At the B3LYP-D4/C-PCM with no outer waters level, [Sn(C$_2$H$_4$O$_2$)(OH)(H$_2$O)$_2$]+ in aqueous media (distorted seesaw, singlet, ligand bound by 1 carboxyl O, protonated at carboxyl O; ligand, in any protonation state: acetate) shows a bond length r(Sn–O) to the ligand's carboxyl group of 2.457 Å, a Sn–O(hydroxo) bond length of 2.110 Å, a shortest Sn–OH2 bond length of 2.371 Å and a max. tin–water bond length r(Sn–O$_w$) of 2.494 Å.